Simulation summary

CaAl₂Sb₂ in #166
functional: r2SCAN
average volume per atom: 28.6 Å^3/atom

C6Cl2N2S4 in P21/c, at 4 GPa
functional: rVV10
remark: without LO-TO splitting
top zone-centre optical mode: 1534 cm-1

CuSiF₆ (copper(II) hexafluorosilicate) in #163
functional: SevenNet-l3i5 (machine-learned potential)
heat of formation: -2.52 eV/atom

Ag2ZnGeTe4 in I-42m
functional: PBEsol
near-Fermi-level density of states (DOS, window half-width ≈ 0.2 eV): 0.139 states/eV per atom

C₁₂H₁₂CrO₆ in #146, at a pressure of 1 GPa
functional: r2SCAN+D3(BJ)
remark: doubtful: two programs disagree under rVV10
volume strain ε_V: -6.052 %

Al₂B₂P₃Sb in #156
functional: PBEsol
near-Fermi-level density of states (DOS, window half-width ≈ 0.2 eV): 0.185 states/eV per atom

LaFe₂Zn₂C in #123
functional: mBEEF
near-Fermi-level density of states (DOS, window half-width ≈ 0.2 eV): 0.559 states/eV per atom
degree of spin polarisation around E_F: -40.47 %
highest spin moment of any atom: 2.450 μ_B

Ca₂NiN₂ in #12, uniaxial [010] strain of +1%
functional: LDA
near-Fermi-level density of states (DOS, window half-width ≈ 0.2 eV): 0.412 states/eV per atom